Simulation summary

Task: estimate the r2SCAN with HSE06's shift result for melt-quenched amorphous Hf-Ta-Al-O (cation ratio Hf:Ta:Al = 56:27:17) (remark: a learned potential made the glass).
Answer: theoretical Tauc optical gap 5.091 eV and n (λ = 633 nm) 2.027

Q: What does r2SCAN+rVV10 give for melt-quenched amorphous SiC₀.₅₅₆N₀.₆₆₇ (mass density 2.381 g cm⁻³) (remark: a learned potential made the glass)?
A: The average C Born effective charge Z* is -2.14 e, the average N Born effective charge Z* is -2.58 e and the average Si Born effective charge Z* is 2.91 e.

Q: What does r2SCAN+rVV10 give for amorphous Sn52Ge28W20 oxide (remark: a learned potential made the glass)?
A: The mass density ρm is 5.82 g/cm^3.

Q: What does r2SCAN+rVV10 give for melt-quenched amorphous Hf-Al-Zn-O (cation ratio Hf:Al:Zn = 49:40:11) (remark: a learned potential made the glass)?
A: The minimum thermal conductivity at 300 K (Cahill-Pohl model) is 1.1 W/m-K, the glass-limit thermal conductivity from Cahill's formula for T ≫ ΘD is 1.2 W/m-K, the longitudinal acoustic velocity is 5.41 km s⁻¹ and the vT is 2.86 km s⁻¹.

Task: estimate the r2SCAN with HSE06's shift result for melt-quenched amorphous germanium-arsenic-antimony-tellurium (22 at.% Ge, 11 at.% As, 5 at.% Sb and 62 at.% Te) (remark: a learned potential made the glass).
Answer: n (λ = 1550 nm) 4.326

Task: estimate the r2SCAN+rVV10 result for melt-quenched amorphous Si₂₄.₈La₁₀.₉Al₃.₁O₄₂.₂N₁₉ (remark: a learned potential made the glass).
Answer: dens. 3.959 g/cm^3, E 95.486 GPa, average cation CN 4.872, average bond distance 2.039 angstrom and formation energy -2.608 eV atom⁻¹

Q: What does r2SCAN+rVV10 give for melt-quenched amorphous arsenic-selenium (23 at.% As and 77 at.% Se) (remark: a learned potential made the glass; its conductivities tend to be high)?
A: The minimum thermal conductivity at 300 K (Cahill-Pohl model) is 0.24 W/m-K, the glass-limit thermal conductivity from Cahill's formula for T ≫ ΘD is 0.24 W/m-K, the longitudinal acoustic velocity is 2.05 km s⁻¹ and the vT is 1.07 km s⁻¹.

Task: estimate the r2SCAN+rVV10 result for melt-quenched amorphous Nb-Ta-Hf-O (cation ratio Nb:Ta:Hf = 45:33:22) (remark: a learned potential made the glass).
Answer: minimum thermal conductivity at 300 K (Cahill-Pohl model) 0.77 W/m-K, glass-limit thermal conductivity from Cahill's formula for T ≫ ΘD 0.83 W/m-K, longitudinal acoustic velocity 4.17 km s⁻¹ and vT 2.31 km s⁻¹